First-principles data

PBEsol run on (11-20) hexagonal vanadium monoselenide surface (space group P6_3/mmc, hexagonal), 3.6 Å film (remark: not the ground state) finished: surface energy = 0.44 J/m²
r2SCAN+D3(BJ) run on monoclinic InSe (space group C2/m), sheet, 2 layers finished: hole mass (harmonic mean over directions) = 2.597 m_e
PBEsol run on GeSi2 (space group P3m1), (11-20) surface, 7.8 Å film, hydrogen-capped finished: calculated smallest direct gap = 1.123 eV
HSE06 run on Ga2AlAsSb2 (space group Imm2), (010) surface, 4.2 Å film finished: ionization potential = 5.34 eV